Calculated properties

Compound  Symmetry  Case  Functional  Remark  Result
In-doped wurtzite AlN with In on 8.33% of cation sites, filling adjacent (0001) planes one after another  -  Al₄₄In₄N₄₈ supercell, cell shape and volume relaxed to zero stress  GGA-PBEsol  -  clamped static relative permittivity perpendicular to the c axis 8.62; εzz (static, z ∥ c) at constant strain 10.06
MoO(OH)Br₂* on the Si-terminated hexagonal MoSi₂(10-11) surface  -  -  r²SCAN+rVV10//rev-vdW-DF2  the same calculation in rev-vdW-DF2 missed its lab check  E_f (vs. Mo(s), HBr(g), H₂O(g), H₂(g)) -4.14 eV
reaction RhH(PF3)4(g) + 1/2 Si2H6(g) → RhSi(s) + 4 PF3(g) + 2 H2(g)  -  -  r²SCAN+rVV10//rev-vdW-DF2  this method missed its lab check, putting depositions too far uphill  electronic energy of reaction 0.84 eV; ΔG at 200 °C with each gas at 1 bar -2.46 eV; ΔG at 300 °C with each gas at 1 bar -3.08 eV; ΔG at 400 °C with each gas at 1 bar -3.69 eV
Ru(0001), with a quarter layer of O in hcp hollows (2×2)  -  Br atom (bonded to Hf, and to 3 Ru of the surface; one of 2 alike) of intact adsorbed HfBr4, coverage 0.99 per nm²  r²SCAN ΔSCF on r²SCAN+rVV10 geometries  its lab check passed, but had no case like this; partly dissociated, with a bond stretched by over 18%; a bond of the surface opens  binding energy of the Br 3d5/2 photoemission line (zero at the Fermi level, calibrated using one measured line) 69.36 eV
one Zr adatom on unsupported graphene with a double vacancy whose 4 dangling bonds are each capped by one H  -  -  HSE06+rVV10 on r²SCAN+rVV10 geometries  the same calculation in r2SCAN+rVV10 missed its lab check  energy at the penetration transition state, referenced to the free atom -2.16 eV; transition-state energy of through-layer migration, adatom on the pristine layer as reference -0.15 eV
Sc–Ti pair (neutral atoms, isolated)  -  lowest potential curve found, separated-atom asymptote set to zero  scalar-relativistic ωB97M-V  not checked against measurements  interaction energy at a separation of 1.1 Å 46.36 eV; interaction energy at a separation of 1.2 Å 29.45 eV; interaction energy at a separation of 1.3 Å 18.26 eV; interaction energy at a separation of 1.4 Å 10.97 eV; interaction energy at a separation of 1.5 Å 6.320 eV; interaction energy at a separation of 1.6 Å 3.489 eV
dissociative ionization of gaseous LuCl₃ into LuCl₂ + Cl⁺ + 2 e⁻ by electron impact  -  -  r²SCAN-D4//ωB97X-D3(BJ)  not checked against measurements  Eth (thermochemical, 0 K) 18.25 eV
BN  F-43m  C on B's site  DD-RSH-CAM  -  nearest-neighbor C-N distance (charge state -1) 1.47 Å; distance of the C atom from the lattice site, charge -1 0.67 Å
cerium-doped SnO₂ (P42/mnm) with [Ce_Sn] = 5.7×10²⁰ cm⁻³ (2.08% of that sublattice)  -  periodically repeated neutral dopants, lattice constants fixed at the undoped r2SCAN values, no SOC  LAK on r²SCAN geometries  not checked against measurements  dopant-induced VB edge shift (host-core reference) -0.005 eV; retained spectral weight at the valence band maximum (VBM) 99 %; projection of the VBM state onto Ce 0.0 %; doping-induced conduction band edge shift (aligned at the host cores) 0.120 eV; unfolded spectral weight of the conduction band minimum 95 %; CBM weight on Ce 0.1 %
gaseous CH2F2⁺  -  doublet, cation of: difluoromethane  ωB97X-D3(BJ)  -  Hirshfeld partial charge on carbon 0.31 e; Hirshfeld net atomic charge on each hydrogen 0.23 e; Hirshfeld net atomic charge on each fluorine 0.11 e; integrated spin density on the C atom (Hirshfeld partitioning) 0.26; spin population (Hirshfeld) of each hydrogen atom 0.19; spin population (Hirshfeld) of each fluorine atom 0.18
rock-salt SnAs  -  -  r²SCAN + Boltzmann transport with electron-phonon scattering  this method missed its lab check on Hall coefficients for a constant mean free path; the phonons aren't converged  low-field ordinary Hall constant at 295 K (positive if hole-like) -2.16 ×10⁻¹⁰ m³/C; lattice-scattering-limited Hall mobility at 295 K 23 cm²/Vs
reaction Ir(EtCp)(cod)* + H* → Ir(cod)* + EtCpH* on Si-terminated IrSi(011) (axes b < a < c)  -  EtCpH: 1-ethylcyclopentadiene, cod: 1,5-cyclooctadiene  RPBE//rev-vdW-DF2  this method puts whole depositions too far uphill  ΔrE for separately adsorbed species -2.14 eV